Formula, Symmetry, System, Method, Remark, Result, observed
Ba4PBiS, I4mm, at 1 GPa, r²SCAN, -, lattice constant a 5.663 Å; c-axis lattice parameter 17.60 Å; ρ 4.832 g/cc; nearest-neighbor distance averaged over all atoms 3.078 Å; average distance from the Ba site to its 2 nearest neighbors 3.057 Å, -
Hf2ZrTiO8, P-42m, -0.5% biaxial strain in the (001) plane, GGA-PBEsol, -, lattice constant a 5.001 Å; c-axis lattice parameter 5.055 Å; ρ 8.198 g/cc; nearest-neighbor distance averaged over all atoms 1.985 Å; shortest Zr–neighbor distance in the first coordination shell 2.106 Å; longest center-to-vertex distance in the Zr coordination polyhedron 2.286 Å, -
TiMoN, I41md, +1% uniaxial strain along [110], r²SCAN, -, lattice constant a 4.247 Å; c-axis lattice parameter 8.015 Å; ρ 7.252 g/cc; nearest-neighbor distance averaged over all atoms 2.066 Å; shortest Ti–neighbor distance in the first coordination shell 2.057 Å; longest center-to-vertex distance in the Ti coordination polyhedron 2.124 Å, -
orthorhombic Bi, Pnma, at p = 4 GPa, GGA-PBEsol, -, lattice constant a 6.104 Å; length of lattice vector b 4.482 Å; c-axis lattice parameter 4.447 Å; ρ 11.41 g/cc; nearest-neighbor distance averaged over all atoms 3.193 Å; shortest Bi–neighbor distance in the first coordination shell 3.193 Å, "Bi (native bismuth, R-3m) at ambient pressure: density 9.8 g/cm³"
Hf2Ga3, Cmcm, +0.75% uniaxial strain along [010], GGA-PBEsol, -, lattice constant a 3.309 Å; length of lattice vector b 25.37 Å; c-axis lattice parameter 4.167 Å; ρ 10.75 g/cc; nearest-neighbor distance averaged over all atoms 2.621 Å; shortest Hf–neighbor distance in the first coordination shell 2.802 Å, -
Zr3S4Te2, P3m1, -, r²SCAN+D3(BJ), -, lattice constant a 3.761 Å; c-axis lattice parameter 18.60 Å; ρ 4.789 g/cc; nearest-neighbor distance averaged over all atoms 2.637 Å; shortest S–neighbor distance in the first coordination shell 2.539 Å; longest center-to-vertex distance in the S coordination polyhedron 2.587 Å, -
monoclinic Sc₄AsSb₂Bi, P2/m, at p = 1 GPa, r²SCAN, -, lattice constant a 7.091 Å; length of lattice vector b 4.087 Å; c-axis lattice parameter 7.120 Å; ρ 6.032 g/cc; nearest-neighbor distance averaged over all atoms 2.855 Å; shortest As–neighbor distance in the first coordination shell 2.808 Å, -
orthorhombic InAlSe₃, Cmc2₁, ε_biax = +1.5% in the (010) plane, HSE06+D3, -, lattice constant a 3.976 Å; length of lattice vector b 20.31 Å; c-axis lattice parameter 6.522 Å; ρ 4.776 g/cc; nearest-neighbor distance averaged over all atoms 2.454 Å; shortest Al–neighbor distance in the first coordination shell 2.371 Å, -
alpha-N, Pa3̄, starting from the Pa-3 structure, HSE06+D3, doubtful: two programs disagree under rev-vdW-DF2, lattice constant a 5.545 Å, "a = 5.66 Å (cubic, cryogenic solid)"
rhombohedral InGa₄PAs₄, R3m, at p = 2 GPa, HSE06, -, lattice constant a 4.003 Å; c-axis lattice parameter 49.27 Å; ρ 5.277 g/cc; nearest-neighbor distance averaged over all atoms 2.426 Å; shortest Ga–neighbor distance in the first coordination shell 2.351 Å; longest center-to-vertex distance in the Ga coordination polyhedron 2.448 Å, -
Cs2RbTl3I6, C2/m, -2.4% biaxial strain in the (001) plane, HSE06, -, lattice constant a 8.851 Å; length of lattice vector b 15.32 Å; c-axis lattice parameter 9.282 Å; ρ 4.803 g/cc; nearest-neighbor distance averaged over all atoms 3.608 Å; shortest Cs–neighbor distance in the first coordination shell 3.812 Å, -
Cu2ZnSnSSe3, P1, -0.5% uniaxial strain along [001], r²SCAN, -, lattice constant a 5.630 Å; length of lattice vector b 5.637 Å; c-axis lattice parameter 6.842 Å; ρ 5.424 g/cc; nearest-neighbor distance averaged over all atoms 2.362 Å; shortest Zn–neighbor distance in the first coordination shell 2.348 Å, -